Simulation summary

1. Rh2Ta (001) (space group Cmcm, No. 63), 7.8 Å film: DFT (PBEsol) work function φ 4.74 eV
2. RhLaSi (001) (space group P2_13, No. 198), 12.7 Å film: HSE12s+SOC work function φ 3.22 eV